Computed values

Li9Ag4 [Fmm2] was studied in r²SCAN, where its bulk modulus equals 31 GPa.
Within r2SCAN+rVV10, K2MoF5 [Pnma] is found to have a bulk modulus of 33 GPa.
Within r2SCAN+rVV10, V5Ge3 [P63/mcm] is found to have a bulk modulus of 129 GPa.
Within r²SCAN, La3Si2 [P4/mbm] is found to have a bulk modulus of 58 GPa.
Y5NiS4 [I4/m] was studied in r²SCAN, where its bulk modulus equals 85 GPa.
ScAg2Al [Fm-3m] was studied in r²SCAN, where its bulk modulus equals 105 GPa.
Y3SbTe2 [C2/m] was studied in PBEsol, where its bulk modulus equals 67 GPa.
ScV2O6 [C2/m] was studied in r2SCAN+U, where its bulk modulus equals 140 GPa.
Within r2SCAN+U, KLuMnWO6 [P2_1] is found to have a bulk modulus of 90 GPa.
Within r²SCAN, MnFe4 [Fmmm] is found to have a bulk modulus of 110 GPa.
Nd5Tl2Te2 [Cmce] was studied in r2SCAN+rVV10, where its bulk modulus equals 58 GPa.
Within r²SCAN, Ca3Pt4Cd8 [Fm-3m] is found to have a bulk modulus of 87 GPa.